First-principles data

We ran GLLB-SC on Ge3O8Si in No. 3 and found that its hole mass (harmonic mean over directions) is 1.143 m_e.

We ran PBE+D3(BJ) on Cl4Zr in No. 13 (-1% uniaxial strain along [100]) (remark: doubtful) and found that its hole mass (harmonic mean over directions) is 1.856 m_e.

We ran PBE+D3(BJ) on In4S2SeTe in No. 156 (+3% biaxial strain in the (0001) plane, other dimensions held) (remark: doubtful: the gap is so narrow that the bands may be inverted) and found that its hole mass (harmonic mean over directions) is 0.213 m_e.

When GeS6SiSn in No. 9 is calculated with GGA-PBE, the hole mass (harmonic mean over directions) is 1.359 m_e.

When HfO10Zr4 in No. 139 (-0.75% biaxial strain in the (001) plane) is calculated with GGA-PBEsol, the hole mass (harmonic mean over directions) is 0.728 m_e, the energy relative to the unstrained cell is 2.627 meV/atom and the mean in-plane stress, positive in tension is -4.805 GPa.

We ran LDA (VWN) on O4ScTa in No. 115 and found that its hole mass (harmonic mean over directions) is 1.237 m_e.

We ran GGA-PBEsol on MgO6Zn5 in No. 21 (+3% uniaxial strain along [001]) and found that its hole mass (harmonic mean over directions) is 0.504 m_e, its energy relative to the unstrained cell is 1.919 meV/atom and its uniaxial stress, positive in tension is 1.884 GPa.

When orthorhombic HNaO (+1.5% biaxial strain in the (001) plane) is calculated with SCAN, the hole mass (harmonic mean over directions) is 1.482 m_e.

We ran optB88-vdW on O3TiZn in No. 167 and found that its hole mass (harmonic mean over directions) is 1.354 m_e.

When Se2Sn in No. 122 is calculated with r²SCAN, the hole mass (harmonic mean over directions) is 0.561 m_e.

When TiGeO4 in F-43m (on the lattice of SiGeO4) is calculated with LAK (remark: doubtful), the hole mass (harmonic mean over directions) is 2.325 m_e.

We ran GGA-PBE on As2Ga3P in No. 186 and found that its hole mass (harmonic mean over directions) is 0.097 m_e.

We ran GGA-PBEsol on C2SiZr in No. 156 (P3m1 order with 38% unlike pairs) and found that its hole mass (harmonic mean over directions) is 0.459 m_e and its energy relative to the P63mc order is -37.68 meV/atom.

When O2Zr in No. 62 is calculated with GGA-PBEsol (remark: doubtful), the hole mass (harmonic mean over directions) is 4.243 m_e.

When HfGeSiSe6 in P2 is calculated with GGA-PBE, the hole mass (harmonic mean over directions) is 1.030 m_e.

When O2Sc2Se in No. 139 is calculated with GGA-PBEsol, the hole mass (harmonic mean over directions) is 0.470 m_e.

We ran optB88-vdW on scheelite-type AgO4Tc (+2% uniaxial strain along [001]) and found that its hole mass (harmonic mean over directions) is 2.142 m_e.

We ran r²SCAN on Ba2Bi2O5 in No. 14 (+1.2% biaxial strain in the (001) plane) and found that its hole mass (harmonic mean over directions) is 1.519 m_e, its energy relative to the unstrained cell is 1.660 meV/atom and its mean in-plane stress, positive in tension is 1.350 GPa.

When BaCaO6PY in No. 216 is calculated with GGA-PBEsol, the hole mass (harmonic mean over directions) is 1.389 m_e.

We ran GGA-PBEsol on BaHf2O6Sr in No. 160 (remark: doubtful) and found that its hole mass (harmonic mean over directions) is 1.205 m_e.

When CaO6Sc2Zr in No. 146 is calculated with GGA-PBE, the hole mass (harmonic mean over directions) is 2.306 m_e.

When Zn2SSe in P3m1 is calculated with GGA-PBEsol, the hole mass (harmonic mean over directions) is 0.333 m_e.

We ran rev-vdW-DF2 on HfO6Pb2Ti in No. 107 and found that its hole mass (harmonic mean over directions) is 0.484 m_e.

When GeO4Si in No. 4 (-3.6% biaxial strain in the (100) plane, other dimensions held) is calculated with TPSS, the hole mass (harmonic mean over directions) is 2.748 m_e.